Computed values

## a 3-atom W cluster on Si(100)-(2×1), with one F on each dimer atom, lowest form found, including any reaction with the surface
PBEsol results
remark: the same calculation in r2SCAN+rVV10 missed its lab check; an atom lies within the surface; it reacts with the surface, and a lower structure may well be missing
E$_b$ = [n E$_{adatom}$/slab − E$_{cluster}$/slab − (n − 1) E$_{slab}$]/n: 1.74 eV
formation energy per metal atom (reference: bulk metal): 2.18 eV
energy released per atom on forming the adsorbed cluster from free gas-phase atoms (positive if exothermic): 6.97 eV